Computed values

Within rev-vdW-DF2, Al2CuLiSe4 (I-4) is found to have a volume per atom of 23 Å3/atom.